Simulation summary

Compound & Space group & Case & Functional & Result \\
\hline
potassium pentasulfide & P2$_{1}$2$_{1}$2$_{1}$ & holes in the valence band & HSE06 with spin–orbit coupling & thermopower at 600 K for a doping level of 1e+18 cm⁻³ 718 μV/K; thermopower at 600 K for a doping level of 1e+19 cm⁻³ 519 μV/K; thermopower at 600 K for a doping level of 1e+20 cm⁻³ 321 μV/K; thermopower at 600 K for a doping level of 1e+21 cm⁻³ 129 μV/K \\
Mo$_{2}$TeSe$_{3}$ & P$\bar{6}$m2 & - & r2SCAN and r2SCAN+rVV10 & clamped-ion dielectric permittivity ε(∞) 14.0; ionic contribution to the dielectric constant 0.55; n 3.74; optical birefringence 1.453; below-gap reflectance 0.335; electronic polarisability 25.4 Å³ per formula unit \\
InGa$_{3}$N$_{4}$ & P$\bar{4}$3m & - & r²SCAN & lattice vibrational free energy at 50 K 73 meV per atom; lattice vibrational free energy at 100 K 72 meV per atom; lattice vibrational free energy at 200 K 64 meV per atom; lattice vibrational free energy at 298 K 49 meV per atom; lattice vibrational free energy at 600 K -31 meV per atom; lattice vibrational free energy at 1000 K -191 meV per atom \\
lithium manganese silicate & Pc & at 600 K & r2SCAN+U & median mean free path of heat carriers 22 nm; median speed of heat-carrying phonons 3.4 km/s; median τ of heat-carrying phonons 5.7 ps \\